Calculated properties

the vapor-phase ligand-transfer reaction Ir(acac)(CO)2 + SiH2Cl2 → IrCl(CO)2 + SiH2ClOC(CH3)(CHC(CH3)(O)) (acac: acetylacetonate) was studied in r2SCAN-D4//ωB97X-D3(BJ) (remark: not checked against measurements), where its ΔH of reaction at 298 K equals 100.7 kJ mol⁻¹.
the gas-phase reaction SiH3Et → SiH4 + C2H4 was studied in r2SCAN-D4//PBE0-D3(BJ) (remark: not checked against measurements), where its enthalpy change of the reaction at 298 K equals 128.9 kJ mol⁻¹.